{"formula": "Cu11O12", "sg": "No. 12", "xc": "r2SCANh", "formation energy [eV per atom]": -0.74}
{"formula": "SrLa2Ge2Si", "sg": "No. 63", "xc": "r²SCAN", "formation energy [eV per atom]": -0.80}
{"formula": "La5Ni2PtGa2Si3BrF", "sg": "No. 160", "xc": "r2SCAN+rVV10", "energy above competing phases [meV/atom]": 55, "states at Fermi level [per eV per atom]": 0.52}
{"formula": "KPt2In2", "sg": "I4/mmm", "xc": "r2SCAN+rVV10", "formation energy [eV per atom]": -0.42}